Calculated properties

cubic SrTiO3(110) deposited on cubic AlP(110) by r2SCAN+rVV10 -> work of separation 1.72 J/m², shortest distance across 1.83 Å, interface dipole -1.94 eV
P63/mmc Ti(10-10) on Pnnm RuSb2(010) by r2SCAN+rVV10 with HSE06 band edges (remark: this method failed a lab check: a barrier's change between two metals on one substrate) -> electron barrier -0.0916 eV, hole barrier 0.613 eV
trigonal Mg3Sb2(0001) covered by cubic NaCl(100) by r2SCAN+rVV10 with HSE06 band edges -> valence offset (film less substrate) -4.89 eV, conduction offset (film less substrate) 1.28 eV
cubic VN(100) deposited on tetragonal NbPd3(001) by r2SCAN+rVV10 -> work of separation 3.01 J/m², shortest distance across 2.08 Å, contact potential -1.03 eV
I4/mmm La2BiO2(101) on P63mc ZnO(11-20) by r2SCAN+rVV10 -> shortest distance across 1.97 Å, interface dipole -2.10 eV
I4/mcm Cr5B3(101) on I-42d ZnSiAs2(100), fit 2 by r2SCAN+rVV10 with HSE06 band edges (remark: this method failed a lab check: a barrier's change between two metals on one substrate) -> electron barrier 1.21 eV, hole barrier 0.484 eV
orthorhombic GeS(001) deposited on tetragonal CuBSe2(101) by r2SCAN+rVV10 -> work of separation 0.510 J/m², shortest distance across 2.23 Å, interface dipole -0.0103 eV
tetragonal Y3C5 (space group P4/mmm) by r²SCAN -> formation energy -0.4 eV per atom